Pt/Ru(0001) at −2% strain, 300 °C, 10000 Pa; RPBE; lowest second-layer exchange energy 1.01 eV; O + H reaction barrier 0.70 eV; energy barrier for the OH + H reaction 0.29 eV